First-principles data

Formula & Case & Functional & Remark & Result \\
\hline
SnSSe (Se-Sn-S from the bottom) on SnSe$_{2}$ bilayer with the top layer displaced halfway from the AbC AbC toward the AbC BcA stacking & sites lettered from the bottom, anions in capitals, strained to a common lattice & optB86b-vdW & not checked against measurements & electrostatic potential step Δφ across the slab (vacuum above minus below) -330.8 mV \\
a bilayer of GaSe-type Ga2SSe (S-Ga-Ga-Se from the bottom) on PtSe2 in AbC CaaC stacking & sites lettered from the bottom, anions in capitals, strained to a common lattice & HSE06-D3(BJ) on r2SCAN+rVV10 geometries & not checked against measurements & electrostatic potential step Δφ across the slab (vacuum above minus below) 271.2 mV \\
a bilayer of GaSe-type GaInS2 (S-Ga-In-S from the bottom) on GaSe midway between AbbA BaaB and AbbA CbbC stacking & sites lettered from the bottom, anions in capitals, strained to a common lattice & HSE06-D3(BJ) on r2SCAN+rVV10 geometries & not checked against measurements & electrostatic potential step Δφ across the slab (vacuum above minus below) -399.5 mV \\
bilayer of BiTeBr (Te-Bi-Br from the bottom) on BiTeBr (Br-Bi-Te from the bottom) in AcB CaB stacking & sites lettered from the bottom, anions in capitals & rev-vdW-DF2 & not checked against measurements & electrostatic potential step Δφ across the slab (vacuum above minus below) -45.1 mV; in-plane rigid-layer mode frequency 13.9 cm⁻¹; rigid-layer LBM frequency 23.2 cm⁻¹; change in average atomic-site electrostatic potential from the bottom layer to the top layer -45.4 mV \\
antiparallel bilayer of GaSe-type AlSe on GaSe midway between AbbA BaaB and AbbA CbbC stacking & sites lettered from the bottom, anions in capitals, strained to a common lattice & HSE06-D3(BJ) on r2SCAN+rVV10 geometries & not checked against measurements & electrostatic potential step Δφ across the slab (vacuum above minus below) 21.3 mV \\